Compound	Space group	Case	Method	Remark	Result
Ta₃V₂C₅	C2/m, No. 12	(100) slab, 17.7 Å slab	HSE	doubtful: it includes the strain energy of another functional's geometry	γ_surf 3.35 J/m2
V3Au2	I4/mmm	-	rVV10	-	average DOS within approximately ±0.4 eV of the Fermi level 0.838 states/eV per atom
TaIr3	R-3m	(0001) surface, 17.8 Å film	GGA-PBEsol	-	vacuum work function 5.45 eV
HfZr₂Pd₄As₄	P1, No. 1	neutral As_Zr (15-fold site), 33 atoms per supercell	GGA-PBEsol	-	average DOS within approximately ±0.4 eV of the Fermi level 0.289 states/eV per atom
Ni₂AuZn	Pmmn, No. 59	(100) slab, 4.2 Å slab	PET-OMat-S (machine-learned potential)	-	γ_surf 1.27 J/m2
Ag₂HgSI₂	Cmc2₁, No. 36	(100) slab, 6.8 Å slab	LDA	-	electron affinity (EA) 4.34 eV
PdAl₂	Fm3̄m, No. 225	W_Pd, 1 out of 16	r²SCAN+SOC	doubtful	average DOS within approximately ±0.4 eV of the Fermi level 0.359 states/eV per atom
TiAl5	Cmmm	neutral H interstitial, 36-atom cell, Al-rich	HSE	doubtful: it includes the strain energy of another functional's geometry	E_form 0.45 eV
delafossite CuInO2	R-3m	Au substituting for In, 1 in 7	GGA-PBEsol	-	calculated largest gap near EF 0.272 eV; calculated energy of the lowest unoccupied state relative to the highest occupied state 0.272 eV
FeBi₂F₈	C2/m, No. 12	neutral V_F (2-fold site), 33 atoms per supercell	HSE	doubtful: the cells may be in different spin or electronic states, so their differences needn't come from the stated change	calculated largest gap near EF 1.387 eV
Ti₃Sn	Pm3̄m, No. 221	Cr_Sn, 1 out of 8	r²SCAN	-	average DOS within approximately ±0.4 eV of the Fermi level 1.236 states/eV per atom
Mg2PbS3	P-3m1	(11-20) surface, 9.5 Å film	PBEsol+D3(BJ)	-	calculated direct band gap 0.784 eV
Pt₂Pd₅Al	Pbam, No. 55	neutral V_Al, 32 atoms per supercell	SCAN+rVV10	-	average DOS within approximately ±0.4 eV of the Fermi level 1.061 states/eV per atom
SrNiGa3	I4mm	(100) surface, 8.5 Å film	HSE	-	average DOS within approximately ±0.2 eV of the Fermi level 0.456 states/eV per atom
Hf₃MnIr₂	P4/mmm, No. 123	(110) slab, 9.2 Å slab	mBEEF	-	calculated energy band gap 0.00 eV
ZnCdTaN₃	C2/m, No. 12	-	GGA-PBEsol	doubtful: the cell and its end members may not have kept one structure	energy relative to the composition-weighted average of Cd₂TaN₃ and Zn₂TaN₃ in their C2/m forms 7.587 meV per atom
KLi₂LuSb₂	P3̄m1, No. 164	(112̄0) slab, 4.6 Å slab	r²SCAN+rVV10+SOC	doubtful: it includes the strain energy of another functional's geometry	γ_surf 0.62 J/m2
Ba₂HgS₃	Pnma, No. 62	neutral V_S (site 3 of 3), supercell size: 48 atoms, reference: pure elements	r²SCAN+SOC	doubtful: it includes the strain energy of another functional's geometry	E_form 1.88 eV
Co4Pd3	P3m1	Ir substituting for Co (site 2 of 8), 12.5% Ir	HSE	-	average DOS within approximately ±0.4 eV of the Fermi level 0.458 states/eV per atom; spin polarization around the Fermi energy -46.89 %; total magnetization of the cell 16.95 Bohr magnetons; maximum atom-resolved spin moment 2.339 Bohr magnetons
Pb₂Sn₂S₃Te	P1̄, No. 2	(100) slab, 20.7 Å slab	r²SCAN+rVV10	doubtful: the cells may differ in a second way, such as a distortion that only some of them made, so their differences needn't come from the stated change	γ_surf 0.46 J/m2
In₃GaAl₃N₇	R3m, No. 160	neutral V_Al (site 2 of 3), supercell size: 42 atoms, reference: pure elements	PET-OMat-S (machine-learned potential)	-	E_form 7.75 eV
RbLi₂YCl₆	R3̄, No. 148	neutral Liᵢ, 40 atoms per supercell	HSE12s	-	calculated largest gap near EF 6.540 eV; total magnetization of the cell 1 Bohr magnetons; maximum atom-resolved spin moment 0.153 Bohr magnetons
MgZn5S3Te3	P3m1	neutral Te vacancy (site 3 of 3), 36-atom cell, from the pure elements	GGA-PBEsol	-	E_form 1.92 eV
tetragonal Cu₂CdGeSe₄	-	I_Se, 1 out of 16	HSE	-	calculated energy of the lowest unoccupied state relative to the highest occupied state 0.000 eV